Computed values

Compound; Symmetry; Theory; Longest Cs–neighbour distance in the first coordination sphere [Å]
Cs4HFBr2; Cmmm; DFT-PBE; 3.053